Computed values

amorphous InGaZnO4 with 6.9 OH per nm², C atom (bonded to 2 O and C) of intact adsorbed acetic acid, coverage 0.86 per nm² by r²SCAN ΔSCF on r²SCAN+rVV10 geometries (remark: not checked against measurements; one small patch, and a learned potential made the glass; the surface is metastable, as it has a lower form; less sure, as electrons probably drifted into a level that the hole pulls down) → core-level C 1s binding-energy shift (relative to C bonded to 2 O and C in gaseous AcOH) -1.12 eV, final-state (screening) part of the C 1s shift (relative to C bonded to 2 O and C in gaseous AcOH) -1.90 eV
amorphous Si$_{3}$N$_{4}$ surface with 4.3 NH$_{2}$ nm⁻² and 4.3 NH nm⁻², reaction N-H* + Ru(tmm)(CO)3 → N-Ru(CO)3(tmm·H)* (Ru(tmm)(CO)3 = tricarbonyl(trimethylenemethane)ruthenium) at a full inhibitor layer of butylamine (bound by BuNH2 → C4H11N*; 1.7 per nm²), 1.16 nm² supercell by ωB97M-V//r²SCAN+rVV10 (remark: not checked against measurements; a higher saddle may lie on the way; an unconfirmed saddle; its edge-sharing tetrahedra may be unusually reactive; one patch of a glass that a learned potential made; the slab has a lower form) → transition-state energy (relative to the separated reactants) 0.69 eV, activation barrier (from the adsorbed state) 1.56 eV, shift of the transition-state energy by the inhibitor (inhibited less uninhibited surface, each at its best site) 0.14 eV
amorphous SiO$_{2}$ with 4.1×10¹⁴ OH/cm², reaction Al(iBu)3 → AlC8H18* + C4H9* (Al(iBu)3 = triisobutylaluminium), at a gas pressure of 10 Pa, in a 1.45 nm² simulation cell by transition-state theory on HSE06-D3(BJ)//r²SCAN+rVV10 (remark: r2SCAN+rVV10 missed its lab check on sticking probabilities; one patch of a glass that a learned potential made; the slab has a lower form; with estimated vibrations) → log10 of the rate constant of the reaction from the adsorbed state in s⁻¹ (250 °C) 0.3
4H-SiC (P6$_{3}$mc), Pd-on-Si substitution, 4H phase, h site of the Si sublattice, -1 charge state, spin moment 3 μ$_{B}$ by HSE06 (partly with r²SCAN force constants) + T-matrix (remark: not checked against measurements; the defect's scattering is probably a little low; a weak resonance can come from the cell's size; leaves out scattering by the defect's spin or reorientation; from a small supercell, whose images affect the defect strongly) → resonant phonon-scattering frequency 4.0 THz
layered hexagonal Al$_{0.83}$Sc$_{0.17}$N alloyed with Y (16.7% of the cation sublattice), flat layers imposed, zero external stress, random alloy modelled by one Al$_{32}$Sc$_{8}$Y$_{8}$N$_{48}$ SQS by r²SCAN+rVV10 (remark: not checked against measurements) → energy relative to the wurtzite phase 149.5 meV per formula unit
amorphous indium gallium zinc oxide with an atomic ratio of In:Ga:Zn = 2:1:1, In atom (bonded to 6 O at 2.08 to 2.56 Å), defect-free, melt-quenched sample 4 by LAK on r²SCAN geometries (remark: such values missed their lab check, which had only other elements; a learned potential made the glass) → quadrupole coupling C_Q of ¹¹⁵In -187 MHz
Zr at the Cu(111)‖3C-SiC(111) coincidence interface, SiC being Si-terminated, areal solute density 1/0.72 nm⁻², commensurate 13:9 surface cells, θ = 13.9°, ε(SiC) = -1.4%, -1.4% by r²SCAN (remark: not checked against measurements; an idealized interface, with no sites tried inside the SiC; the conductor would break within itself first; includes a transfer of charge that parted faces wouldn't have) → free-surface segregation energy from a substitutional site in bulk Cu (negative if bound) (solute on the SiC fracture surface) -0.63 eV
C at the asymmetric 33.6° grain boundary (-2 -13 5)/(-3 -3 2) (Σ33) in bcc Mo, minimum-energy arrangement found, solute density 5.73 atoms nm⁻² by r²SCAN (remark: not checked against measurements; a lower structure may exist) → segregation energy from its most stable site in bulk Mo (negative if bound) (mean per solute atom) -2.24 eV
aluminum interstitial in amorphous Sc$_{2}$O$_{3}$, charge state +3, averaged over cells by DD-PBE0 on r²SCAN geometries (remark: not checked against measurements; a learned potential made the glass; a lower path may be missing) → barrier to migrate 10 Å from its lowest site 3.87 eV
amorphous Ta$_{2}$O$_{5}$ with 4.7×10¹⁴ OH/cm², reaction O-H* + SiMe2(NMe2)2 → O-SiMe2(NMe2)* + HNMe2 (SiMe2(NMe2)2 = bis(dimethylamino)dimethylsilane), at a gas pressure of 10 Pa, in a 1.27 nm² simulation cell by transition-state theory on HSE06-D3(BJ)//r²SCAN+rVV10 (remark: r2SCAN+rVV10 missed its lab check on sticking probabilities; a lower path may exist; one patch of a glass that a learned potential made; the saddle may be that of another motion; the slab has a lower form; with estimated vibrations) → log10 of the net rate per site in s⁻¹, ignoring competing reactions (150 °C) 4.3, log10 of the net rate per site in s⁻¹, ignoring competing reactions (250 °C) 4.3, log10 of the net rate per site in s⁻¹, ignoring competing reactions (350 °C) 4.2, log10 of the net rate per site in s⁻¹, ignoring competing reactions (450 °C) 3.8
gaseous WF by PBE0-D3(BJ) → energy of the quartet relative to the sextet 62.4 kJ/mol
AlN, orientationally averaged by PBEsol (partly with r²SCAN force constants) + Boltzmann transport (3- and 4-phonon scattering) (remark: only informally compared with measurements) → lattice thermal conductivity at 300 K (isotopically pure) 313 W/(m K)
bare TiN(100), reaction PhCOOH → C7H5O2* + H* (by O-H scission, with the H going to the surface's N; PhCOOH = benzoic acid), 1.16 nm² cell by RPBE//r²SCAN+rVV10 (remark: r2SCAN+rVV10 missed its lab check on barriers; a structure isn't fully relaxed; the path was followed in a higher electronic state) → activation barrier (from the adsorbed state) 0.18 eV, transition-state energy (relative to the separated reactants) 0.50 eV
SiBrCl$_{2}$ surface species on an WSi$_{2}$(112) slab (tetragonal, Si-terminated) by RPBE//rev-vdW-DF2 (remark: the same calculation in rev-vdW-DF2 missed its lab check; some starts fell apart, so it may be short-lived) → formation energy (against HCl(g), SiH4(g), HBr(g) and H2(g)) -2.64 eV
zincblende BP, O-on-P substitution, charge state -1, off-center O, free-carrier scattering neglected, defect concentration 1×10²⁰ cm⁻³, 300 K, RTA by PBEsol (partly with r²SCAN force constants) + T-matrix and Boltzmann transport (remark: the same calculation in r2SCAN missed its lab check on dopants that give free carriers; from a small supercell, whose images affect the defect strongly) → phonon frequency (below which 50% of the heat is carried) 2.7 THz, phonon mean free path (below which 50% of the heat is carried) 820 nm
the reaction RhCl(CO)* → Rh(CO)* + Cl* on Rh(211) by RPBE//rev-vdW-DF2 → activation barrier from the adsorbed reactant 0.08 eV